4H-SiC (P63mc), -3.6% biaxial strain in the (0001) plane, other dimensions held
functional: r2SCAN
direction-averaged hole mass mh (harmonic mean): 0.706 m₀
lab value: unstrained SiC (4H, P63mc): hole mass = 1 m_e (density-of-states)

GaAl₃N₄ (#115), (110) in-plane biaxial strain of -3.6%
functional: PBEsol+D3(BJ)
remark: doubtful
direction-averaged hole mass mh (harmonic mean): 0.954 m₀

MgZnO₂ (#156)
functional: r2SCAN+D4
direction-averaged hole mass mh (harmonic mean): 1.280 m₀

HgZn₃S₄ (#156)
functional: PBEsol
direction-averaged hole mass mh (harmonic mean): 0.362 m₀